First-principles data

| Compound | Space group | Case | Functional | Remark | Result |
|---|---|---|---|---|---|
| AgCuZnSiTe4 | I-4 | interstitial Ag | a hydrogen-like model (on r2SCAN+rVV10's band mass) | a hydrogen-like estimate | donor ionisation energy E_C − E_D calculated with HSE06 0.01 eV; distance of the deepest charge transition level from the closer band edge, calculated with HSE06 0.01 eV |
| TiAg20Au15 | Pmm2 | - | DFT-r2SCAN | - | shear modulus G 30 GPa; elastic modulus 83 GPa |